First-principles data

Crystal	Case	Functional	Remark	Result
amorphous Hf₀.₅Zr₀.₅O₂ on an amorphous SiO₂ substrate	O atom (bonded to 1 Si at 1.65 Å and 2 Hf at 2.09 to 2.58 Å; 3.5 Å from the defect's centre; 0.9 Å into the amorphous SiO2 from the interface) at interstitial H (charge +1; 2.0 Å into the amorphous SiO2 from the interface) in a stack	HSE06 ΔSCF	atoms' shifts narrowly missed their lab check; one small model of the interface; not converged with the cell's size	O 1s BE shift vs. the same atom without the defect 0.35 eV
clean Co(0001) surface	O atom (in CO; bonded to C) of reacted COS (split into CO (on Co) and S (on Co)), adsorbate coverage of 1.19 per nm²	RPBE ΔSCF on r²SCAN+rVV10 geometries	not checked against measurements; other products may be lower	O 1s binding energy shift relative to O bonded to C in gas-phase COS (work function of the adsorbate-free surface added) -4.77 eV
Ru(0001), with a quarter layer of O in hcp hollows (2×2)	O atom (bonded to C, and to Ru of the surface; accepting an H bond from O) of intact adsorbed 2,2,6,6-tetramethyl-3,5-heptanedione (enol), coverage 0.57 per nm²	r²SCAN ΔSCF on r²SCAN+rVV10 geometries	not checked against measurements	core-level O 1s binding-energy shift (relative to O bonded to C in gaseous Hthd, after adding the adsorbate-free surface's work function) -0.47 eV; initial-state part of the O 1s shift (relative to O bonded to C in gaseous Hthd, after adding the adsorbate-free surface's work function) 1.80 eV; final-state (screening) part of the O 1s shift (relative to O bonded to C in gaseous Hthd, after adding the adsorbate-free surface's work function) -2.27 eV
a-InGaZnO₄ functionalized with OH at 6.9 groups/nm²	O atom (in C4H13N2OZr; bonded to H and Zr; accepting an H bond from O) of the adsorbed product of the step O-Zr(NMe2)3* + H2O → O-Zr(NMe2)2(OH)* + HNMe2 (earlier: Zr(NMe2)4 binds at O-H and loses NMe2 as HNMe2), adsorbate coverage of 0.86 per nm²	r²SCAN ΔSCF on r²SCAN+rVV10 geometries	not checked against measurements; one small patch, and a learned potential made the glass; the surface is metastable, as it has a lower form; the product may have lower forms	E_B(O 1s) − E_B(O 1s of O bonded to 2 H in gas-phase H₂O) -3.88 eV; O 1s XPS shift due to initial-state effects, relative to O with 2 bonded H neighbors in H₂O vapor -0.62 eV; final-state term of ΔBE(O 1s) vs. gas-phase H₂O (reference O bonded to 2 H) -3.26 eV
pristine β-Si₃N₄(0001)	O atom (in OH; bonded to H, and to Si of the surface; donating an H bond to N) of reacted HCOOH (split into OH (on Si) and CHO (on N and Si)), adsorbate coverage of 0.67 per nm²	r²SCAN ΔSCF on r²SCAN+rVV10 geometries	not checked against measurements; the surface is metastable, as it has a lower form; other products may be lower	O 1s binding energy shift relative to O bonded to H and C in gas-phase HCOOH -3.27 eV; initial-state contribution to the O 1s core-level shift relative to O bonded to H and C in gaseous HCOOH -1.29 eV; final-state effect on the O 1s CLS relative to gaseous HCOOH (O bonded to H and C) -1.98 eV
amorphous Al2O3 on amorphous InGaZnO4	O atom (bonded to 3 Al at 1.77 to 1.87 Å; 4.3 Å from the defect's centre; 4.6 Å into the amorphous Al2O3 from the interface) at an O vacancy (charge 0; 0.4 Å into the amorphous Al2O3 from the interface) in a stack	PBEsol ΔSCF on HSE06 geometries	atoms' shifts narrowly missed their lab check; one small model of the interface; includes a wider rearrangement of the stack	O 1s binding energy shift relative to the average inside the defect-free amorphous Al₂O₃ -0.73 eV; initial-state contribution to the O 1s core-level shift relative to the mean line position inside defect-free amorphous Al₂O₃ -0.70 eV; final-state contribution to the O 1s core-level shift relative to the mean line inside defect-free amorphous Al₂O₃ -0.03 eV
clean hexagonal La₂O₃(0001)	O atom (bonded to C; O-C 1.14 Å) of intact adsorbed Mo(CO)6, adsorbate coverage of 0.83 per nm²	r²SCAN ΔSCF on r²SCAN+rVV10 geometries	not checked against measurements; a bond of the surface opens; a little less sure, as it converged slowly	core-level O 1s binding-energy shift relative to O bonded to C in gaseous hexacarbonylmolybdenum -1.71 eV; final-state (screening) part of the O 1s shift (relative to O bonded to C in gaseous hexacarbonylmolybdenum) -0.93 eV
hydroxyl-covered m-HfO₂(1̄11) with terminal OH at 2.3/nm², bridging OH at 2.3/nm² and H₂O at 2.3/nm²	O atom (bonded to H and C; donating an H bond to O) of intact adsorbed HCOOH, adsorbate coverage of 0.76 per nm²	r²SCAN ΔSCF on r²SCAN+rVV10 geometries	not checked against measurements; at best metastable, as a reacted form is lower	O 1s binding energy shift relative to O bonded to H and C in gas-phase HCOOH -2.55 eV; initial-state contribution to the O 1s core-level shift relative to O bonded to H and C in gaseous HCOOH -0.56 eV; final-state effect on the O 1s CLS relative to gaseous HCOOH (O bonded to H and C) -1.99 eV
amorphous 2:1:1 indium-gallium-zinc oxide	hydroxyl's O at an O vacancy holding two H (charge +2)	HSE06 ΔSCF on r²SCAN geometries	a learned potential made the glass; without the cell's charged background, about 0.2 eV higher per unit of positive charge; some sites include a lasting rearrangement of the glass	site-averaged O 1s CLS (8 sites, site BE minus mean O BE in the defect-free film) 1.70 eV; E_b(O 1s, lowest of 8 sites) − E_b(O 1s, defect-free film mean) 1.20 eV; O 1s core-level binding energy shift relative to the O average in the defect-free film (maximum over 8 sites) 2.13 eV
amorphous In-Ga-O with In:Ga = 1:2	O atom (neighbours Ga at 1.83 Å (which has 4 O), Ga at 1.89 Å (4 O), In at 2.16 Å (4 O)), defect-free, melt-quenched sample 4	LAK ΔSCF on r²SCAN geometries	not checked against measurements; a learned potential made the glass	oxygen 1s core-level binding energy minus its mean value in the film without defects 0.76 eV
HfO2/SiO2 on Si(001)	O atom (bonded to 2 Si at 1.61 Å with an angle of 134°; 2.6 Å from the defect's centre; 1.3 Å into the amorphous SiO2 from the Si/SiO2 interface at the channel's upper face) at interstitial O (charge 0; 0.8 Å into the Si from the Si/SiO2 interface at the channel's upper face) in a stack	PBEsol ΔSCF on HSE06 geometries	atoms' shifts narrowly missed their lab check; one small model of the interface	O 1s BE shift vs. the same atom without the defect 0.16 eV; initial-state contribution to the O 1s core-level shift relative to the same atom without the defect -0.08 eV; final-state (screening) contribution to the O 1s binding energy shift relative to the same atom in the defect-free structure 0.24 eV
simulation model 2 of a non-crystalline SiO₂ layer over non-crystalline InGaZnO₄	O atom (bonded to 1 Si at 1.61 Å, 1 Zn at 1.97 Å and 1 In at 2.37 Å; 5.7 Å from the defect's centre; 0.1 Å into the amorphous SiO2 from the interface) at an O vacancy with added H (charge +1; 1.0 Å into the amorphous InGaZnO4 from the interface) in a stack	PBEsol ΔSCF on HSE06 geometries	atoms' shifts narrowly missed their lab check; one small model of the interface; includes a wider rearrangement of the stack; includes this model's interface dipole	O 1s binding energy shift relative to the average inside the defect-free amorphous InGaZnO₄ 0.42 eV; initial-state contribution to the O 1s core-level shift relative to the mean line position inside defect-free amorphous InGaZnO₄ -0.33 eV; final-state contribution to the O 1s core-level shift relative to the mean line inside defect-free amorphous InGaZnO₄ 0.75 eV
amorphous In-Zn-O with In:Zn = 1:3	O atom (of a hydroxyl; neighbours Zn at 1.92 Å (which has 4 O), Zn at 2.13 Å (4 O); H at 0.967 Å; 0.97 Å from the defect) at interstitial H (charge -1; as a hydroxyl; nearest metals Zn at 2.5 Å, Zn at 2.6 Å, Zn at 2.7 Å, Zn at 2.7 Å and In at 2.9 Å)	r²SCAN ΔSCF	a learned potential made the glass; it may ionize in a larger cell; metals trap two of the electrons, and in HSE06 such forms are almost never as stable as charge +1; includes a lasting rearrangement of the glass; without the cell's charged background, about 0.2 eV higher per unit of positive charge	oxygen 1s core-level binding energy minus its mean value in the film without defects 0.57 eV
amorphous Al2O3 on amorphous In3GaZn2O8	O atom (bonded to 1 Ga at 1.84 Å, 1 Zn at 1.96 Å and 1 In at 2.05 Å; 1.5 Å from the defect's centre; 5.9 Å into the amorphous In3GaZn2O8 from the interface) at an O vacancy (charge 0; 6.8 Å into the amorphous In3GaZn2O8 from the interface) in a stack	HSE06 ΔSCF	atoms' shifts narrowly missed their lab check; one small model of the interface; includes a wider rearrangement of the stack; atoms move off their sites	O 1s binding energy shift relative to the average inside the defect-free amorphous In₃GaZn₂O₈ -0.04 eV
bare 4H-SiC(112̄0)	O atom (in C5H7O2; bonded to C, and to Si of the surface; one of 2 alike) of reacted acetylacetone (enol) (split into C5H7O2 (on C and Si) and H (on C)), adsorbate coverage of 0.93 per nm²	HSE06 ΔSCF on r²SCAN+rVV10 geometries	not checked against measurements; other products may be lower	shift in oxygen 1s binding energy from that of oxygen bonded to carbon in acetylacetone vapor -0.50 eV
amorphous ZrO₂ on an amorphous Al₂O₃ substrate	O atom (bonded to 3 Zr at 2.06 to 2.15 Å; 2.4 Å from the defect's centre; 1.2 Å into the amorphous ZrO2 from the interface) at an O vacancy (charge 0; 0.9 Å into the amorphous Al2O3 from the interface) in a stack	r²SCAN ΔSCF on HSE06 geometries	atoms' shifts narrowly missed their lab check; one small model of the interface; includes a wider rearrangement of the stack	O 1s binding energy shift relative to the average inside the defect-free amorphous ZrO₂ -0.02 eV
hydroxylated monoclinic ZrO₂(1̄11) surface (4.5 bridging OH/nm²)	O atom (in C4H13HfN2O; bonded to H and Hf, and to Zr of the surface) of the adsorbed product of the step O-Hf(NMe2)3* + H2O → O-Hf(NMe2)2(OH)* + HNMe2 (earlier: Hf(NMe2)4 binds at O-H and loses NMe2 as HNMe2), adsorbate coverage of 0.75 per nm²	r²SCAN ΔSCF on r²SCAN+rVV10 geometries	not checked against measurements; the product may have lower forms	E_B(O 1s) − E_B(O 1s of O bonded to 2 H in gas-phase H₂O) -3.05 eV; O 1s XPS shift due to initial-state effects, relative to O with 2 bonded H neighbors in H₂O vapor 0.22 eV; final-state term of ΔBE(O 1s) vs. gas-phase H₂O (reference O bonded to 2 H) -3.27 eV
HfO₂ on (001) silicon	O atom (bonded to 1 P at 1.66 Å and 1 Si at 1.68 Å with an angle of 148°; bonded to the added P; at the interface) at a Si dangling bond (backed by two Si and one O) with P in place of the Si (charge 0; 0.4 Å into the Si from the interface) in a stack	PBEsol ΔSCF on HSE06 geometries	atoms' shifts narrowly missed their lab check; one small model of the interface	O 1s binding energy shift relative to the average inside the defect-free amorphous HfO₂ 1.02 eV; initial-state contribution to the O 1s core-level shift relative to the mean line position inside defect-free amorphous HfO₂ 1.16 eV; final-state contribution to the O 1s core-level shift relative to the mean line inside defect-free amorphous HfO₂ -0.14 eV
amorphous HfO2 on amorphous SiO2	O atom (bonded to 1 Si at 1.66 Å and 2 Hf at 2.01 to 2.36 Å; 5.2 Å from the defect's centre; 1.1 Å into the amorphous HfO2 from the interface) at an O vacancy with added H (charge +3; 0.9 Å into the amorphous HfO2 from the interface) in a stack	PBEsol ΔSCF on HSE06 geometries	atoms' shifts narrowly missed their lab check; one small model of the interface; includes a wider rearrangement of the stack; atoms move off their sites; the passivant doesn't stay bonded at the defect	O 1s BE shift vs. the same atom without the defect 1.15 eV; initial-state contribution to the O 1s core-level shift relative to the same atom without the defect 1.25 eV; final-state (screening) contribution to the O 1s binding energy shift relative to the same atom in the defect-free structure -0.10 eV
Al₂O₃/In₀.₅Ga₀.₅As(001) stack (cation-terminated substrate)	O atom (bonded to 1 Al at 1.81 Å, 1 Ga at 1.97 Å and 1 In at 2.15 Å; 5.0 Å from the defect's centre; 0.2 Å into the amorphous Al2O3 from the interface) at an O vacancy (charge +2; at the interface) in a stack	PBEsol ΔSCF on HSE06 geometries	atoms' shifts narrowly missed their lab check; one small model of the interface; the alloy is an ordered stand-in; not converged with the cell's size	O 1s BE shift vs. the same atom without the defect 1.21 eV; initial-state contribution to the O 1s core-level shift relative to the same atom without the defect 1.38 eV
amorphous 1:4:1 indium-gallium-zinc oxide	O atom (of a hydroxyl; neighbours Zn at 2.01 Å (which has 4 O), In at 2.27 Å (5 O), In at 2.62 Å (7 O); H at 0.970 Å; 0.97 Å from the defect) at interstitial H (charge +1; as a hydroxyl; nearest metals Zn at 2.4 Å, In at 2.7 Å, In at 2.8 Å, Zn at 2.9 Å and Ga at 3.2 Å)	LAK ΔSCF on r²SCAN geometries	a learned potential made the glass; without the cell's charged background, about 0.2 eV higher per unit of positive charge	oxygen 1s core-level binding energy minus its mean value in the film without defects 1.98 eV
TaN(001)/monoclinic HfO₂(001)/TaN(001)	O atom (bonded to 1 Al at 1.81 Å and 2 Hf at 1.96 to 2.12 Å; bonded to the added Al; 2.0 Å into the monoclinic HfO2(001) from the electrode's outer plane) at Al on Ta's site (0.3 Å outside the electrode's outer plane) in a stack	r²SCAN ΔSCF	atoms' shifts narrowly missed their lab check; one small model of the interface; the stack has a lower, rebuilt form; includes a wider rearrangement of the stack	O 1s BE shift vs. the same atom without the defect 0.94 eV
Al2O3 on Al0.25Ga0.75N(0001)	O atom (bonded to 2 Al at 1.70 to 1.72 Å with an angle of 119°; 2.4 Å from the defect's centre; 5.2 Å into the amorphous Al2O3 from the interface at the Ga face (0001) of Al0.25Ga0.75N) at interstitial H (charge -1; 3.4 Å into the amorphous Al2O3 from the interface at the Ga face (0001) of Al0.25Ga0.75N) in a stack	PBEsol ΔSCF on HSE06 geometries	atoms' shifts narrowly missed their lab check; one small model of the interface; the glass has partly ordered	O 1s binding energy shift relative to the average inside the defect-free amorphous Al₂O₃ -1.62 eV; initial-state contribution to the O 1s core-level shift relative to the mean line position inside defect-free amorphous Al₂O₃ -1.57 eV; final-state contribution to the O 1s core-level shift relative to the mean line inside defect-free amorphous Al₂O₃ -0.05 eV
amorphous In-Ga-Zn oxide (In:Ga:Zn = 3:2:1)	O atom (of a hydroxyl; neighbours Ga at 1.88 Å (which has 4 O), Zn at 2.07 Å (5 O); H at 0.969 Å; 0.97 Å from the defect) at interstitial H (charge +1; as a hydroxyl; nearest metals Ga at 2.4 Å, Zn at 2.5 Å, Ga at 2.8 Å, Zn at 2.9 Å and Ga at 3.1 Å)	r²SCAN ΔSCF	a learned potential made the glass; without the cell's charged background, about 0.2 eV higher per unit of positive charge	oxygen 1s core-level binding energy minus its mean value in the film without defects 1.62 eV
B1 magnesia	H–Ti defect pair (Hᵢ–Ti_Mg), charge +1, atom: O with 1 Ti at 2.10 Å and 5 Mg at 2.13 to 2.21 Å, 2.1 Å from the defect	r²SCAN ΔSCF	such values missed their lab check	O 1s core-level shift relative to the perfect crystal 0.62 eV; O 1s initial-state CLS vs. defect-free bulk 0.99 eV; final-state relaxation contribution to the O 1s BE shift from the perfect-lattice value -0.37 eV
amorphous In-Ga-Zn oxide (In:Ga:Zn = 1:3:2)	O atom (of a hydroxyl; neighbours Ga at 1.91 Å (which has 5 O), Zn at 2.07 Å (5 O); H at 0.971 Å; 0.97 Å from the defect) at interstitial H (charge +1; as a hydroxyl; nearest metals Ga at 2.3 Å, Ga at 2.4 Å, Zn at 2.5 Å, Zn at 2.9 Å and Ga at 3.1 Å)	LAK ΔSCF on r²SCAN geometries	a learned potential made the glass; includes a lasting rearrangement of the glass; without the cell's charged background, about 0.2 eV higher per unit of positive charge	oxygen 1s core-level binding energy minus its mean value in the film without defects 0.84 eV
Ga₂O₃ (amorphous)	O atom (neighbours Ga at 1.92 Å (which has 4 O), Ga at 2.00 Å (4 O), Ga at 2.01 Å (5 O), Ga at 2.34 Å (5 O); 2.07 Å from the defect) at an O vacancy (charge +2; the missing O was bonded to 3 Ga; nearest metals Ga at 1.7 Å, Ga at 2.1 Å, Ga at 2.8 Å, Ga at 3.1 Å and Ga at 3.6 Å)	HSE06 ΔSCF on r²SCAN geometries	not checked against measurements; a learned potential made the glass; includes a lasting rearrangement of the glass; without the cell's charged background, about 0.2 eV higher per unit of positive charge	oxygen 1s core-level binding energy minus its mean value in the film without defects 0.96 eV
amorphous 1:1:4 indium-gallium-zinc oxide	O atom (of a hydroxyl; neighbours Zn at 1.99 Å (which has 4 O), In at 2.17 Å (6 O), Ga at 2.27 Å (5 O); H at 0.982 Å; 0.98 Å from the defect) at interstitial H (charge +1; as a hydroxyl; nearest metals Zn at 2.3 Å, Ga at 2.6 Å, Ga at 2.7 Å, In at 2.9 Å and Zn at 2.9 Å)	r²SCAN ΔSCF	a learned potential made the glass; without the cell's charged background, about 0.2 eV higher per unit of positive charge	oxygen 1s core-level binding energy minus its mean value in the film without defects 1.10 eV
amorphous HfO₂ on an amorphous InGaZn₄O₇ substrate	O atom (bonded to 3 Zn at 1.97 to 2.06 Å and 1 In at 2.07 Å; 4.4 Å from the defect's centre; 2.8 Å into the amorphous InGaZn4O7 from the interface) at an O vacancy (charge +2; 0.6 Å into the amorphous InGaZn4O7 from the interface) in a stack	HSE06 ΔSCF	atoms' shifts narrowly missed their lab check; one small model of the interface; includes a wider rearrangement of the stack	O 1s binding energy shift relative to the average inside the defect-free amorphous InGaZn₄O₇ 0.33 eV
amorphous Ga-Zn oxide (Ga:Zn = 5:1)	O atom (neighbours Ga at 1.84 Å (which has 4 O), Ga at 1.88 Å (5 O), Ga at 1.93 Å (5 O)), defect-free, quenched sample 8	HSE06 ΔSCF on r²SCAN geometries	not checked against measurements; a learned potential made the glass	oxygen 1s core-level binding energy minus its mean value in the film without defects -0.21 eV
amorphous 1:2:1 indium-gallium-zinc oxide	random atom, defect-free	r²SCAN ΔSCF	not checked against measurements; a learned potential made the glass	site-averaged O 1s CLS (64 sites, site BE minus mean O BE in the defect-free film) 0.01 eV; E_b(O 1s, lowest of 64 sites) − E_b(O 1s, defect-free film mean) -0.84 eV; O 1s core-level binding energy shift relative to the O average in the defect-free film (maximum over 64 sites) 0.93 eV; O 1s XPS BE shift variability between sites (1 SD, n = 64) 0.43 eV; mean core-level binding-energy shift ΔE_B of O 1s (6 sites bonded to 2 Ga and 1 Zn, zero at the O average of the defect-free film) 0.22 eV; O 1s core-level shift (CLS) averaged over the 3 sites with 3 Ga as bonded neighbours and referenced to the mean O binding energy in the defect-free film 0.53 eV
Si₄O₅N₂ on (001) silicon	O atom (bonded to 2 Si at 1.66 Å with an angle of 175°; 1.5 Å from the defect's centre; 2.6 Å into the amorphous Si4O5N2 from the interface) at an O vacancy with added F (charge -1; 2.1 Å into the amorphous Si4O5N2 from the interface) in a stack	r²SCAN ΔSCF on HSE06 geometries	atoms' shifts narrowly missed their lab check; one small model of the interface	O 1s binding energy shift relative to the average inside the defect-free amorphous Si₄O₅N₂ -0.27 eV